Simulation summary

K5AuO2Te (space group P4/mmm), Mg substituting for Au, 1 in 4 | r2SCAN+rVV10 | total spin moment ms of the cell 1 μ_B | maximum site-projected spin moment 0.026 μ_B
Ce3Pt3Bi4 (space group I-43d, No. 220), bismuth-site silicon, substituted fraction x = 1/16 | GGA-PBEsol | total spin moment ms of the cell 0.998 μ_B | maximum site-projected spin moment 0.373 μ_B
SrAgBiSe3 (space group P2_1/m, No. 11), bismuth-site hafnium, substituted fraction x = 1/4 | r2SCAN+rVV10 (remark: doubtful: the moment doesn't fit the electron count, so bands are partly filled on this k-mesh) | total spin moment ms of the cell 0.556 μ_B | maximum site-projected spin moment 0.233 μ_B
In8Te3Se4S (space group P3m1, No. 156), selenium-site bromine (site 3 of 4), substituted fraction x = 1/12 | HSE06+D3(BJ) (remark: doubtful) | total spin moment ms of the cell 0.500 μ_B | maximum site-projected spin moment 0.026 μ_B
W2SSeTe2 (space group P3m1), Sb substituting for Te (site 1 of 2), 25% Sb | ωB97X (remark: doubtful) | total spin moment ms of the cell 0.040 μ_B | maximum site-projected spin moment 0.050 μ_B
braggite PdPt3S4, sulfur-site phosphorus, substituted fraction x = 1/16 | vdW-DF2 (remark: doubtful) | total spin moment ms of the cell 0.001 μ_B | maximum site-projected spin moment 0.004 μ_B
tetragonal STO (space group I4/mcm, No. 140), titanium-site rhenium, substituted fraction x = 1/8 | LDA (remark: doubtful: the moment doesn't fit the electron count, so bands are partly filled on this k-mesh) | total spin moment ms of the cell 2.402 μ_B | maximum site-projected spin moment 1.390 μ_B
SnSSe (space group R3m, No. 160), neutral sulfur vacancy (site 1 of 2), 24 atoms per supercell | SCAN+rVV10 | total spin moment ms of the cell 0.000 μ_B | maximum site-projected spin moment 0.000 μ_B
Hg3Zn3SeTe5 (space group Pm, No. 6), mercury-site gold (site 3 of 3), substituted fraction x = 1/6 | r2SCANh (remark: doubtful) | total spin moment ms of the cell 0.000 μ_B | maximum site-projected spin moment 0.000 μ_B
ZrMoO5 (space group C2/c), N substituting for O (site 2 of 3), 5% N | r²SCAN | total spin moment ms of the cell 1 μ_B | maximum site-projected spin moment 0.738 μ_B
chalcopyrite CuGaTe2 (space group I-42d), Ti substituting for Cu, 1 in 8 | MS-B86bl (remark: doubtful: the moment doesn't fit the electron count, so bands are partly filled on this k-mesh) | total spin moment ms of the cell 2.184 μ_B | maximum site-projected spin moment 1.493 μ_B
SiN2 (space group Pa-3, No. 205), silicon-site niobium, substituted fraction x = 1/16 | GGA-PBEsol | total spin moment ms of the cell 1 μ_B | maximum site-projected spin moment 0.491 μ_B
Cu2HgO4 (space group I4_1/amd, No. 141), neutral mercury vacancy, 28 atoms per supercell | r²SCAN | total spin moment ms of the cell 2 μ_B | maximum site-projected spin moment 0.342 μ_B
In2Ga5Sb7 (space group R3m, No. 160), neutral gallium vacancy (site 4 of 5), 42 atoms per supercell | SOGGA11 (remark: doubtful) | total spin moment ms of the cell 0.431 μ_B | maximum site-projected spin moment 0.036 μ_B
K2Na2SeTe (space group P4mm), As substituting for Te, 1 in 8 | GGA-PBEsol | total spin moment ms of the cell 1 μ_B | maximum site-projected spin moment 0.508 μ_B
Sr2Mn2OSe2F2 (space group I4/mmm), P substituting for Se, 1 in 8 | r2SCAN+rVV10 (remark: doubtful) | total spin moment ms of the cell 0.002 μ_B | maximum site-projected spin moment 4.048 μ_B
cubic cesium manganese trichloride, neutral hydrogen interstitial defect, 30 atoms per supercell | WC | total spin moment ms of the cell 1 μ_B | maximum site-projected spin moment 4.252 μ_B
CrGa3 (space group P4_2/mnm, No. 136), neutral gallium on the chromium site, 32 atoms per supercell | r2SCAN+rVV10 (remark: doubtful) | total spin moment ms of the cell 0.157 μ_B | maximum site-projected spin moment 0.025 μ_B
RaBiO2I (space group Cmcm, No. 63), iodine-site selenium, substituted fraction x = 1/8 | r2SCAN+D4 | total spin moment ms of the cell 1 μ_B | maximum site-projected spin moment 0.793 μ_B
Sc2Pt9Ni (space group P4/mmm, No. 123), platinum-site gold (site 1 of 4), substituted fraction x = 1/18 | HLE17 (remark: doubtful) | total spin moment ms of the cell 2.698 μ_B | maximum site-projected spin moment 0.865 μ_B
B2 CoFe (space group Pm-3m) | r²SCAN | total spin moment ms of the cell 76.98 μ_B | maximum site-projected spin moment 3.096 μ_B; vs experimental value: ordered moment 2.9 μB (for Fe, ordered alloy, neutron diffraction and magnetometer)
tiemannite (mercuric selenide), selenium-site tin, dopant: Sn, 12.5% | GGA-PBEsol (remark: doubtful) | total spin moment ms of the cell 0.305 μ_B | maximum site-projected spin moment 0.053 μ_B
orthorhombic lanthanum gallate, gallium-site mercury, substituted fraction x = 1/8 | r2SCAN+rVV10 | total spin moment ms of the cell 1 μ_B | maximum site-projected spin moment 0.246 μ_B
orthorhombic magnesium metasilicate perovskite, magnesium-site copper, substituted fraction x = 1/8 | LDA | total spin moment ms of the cell 0.999 μ_B | maximum site-projected spin moment 0.589 μ_B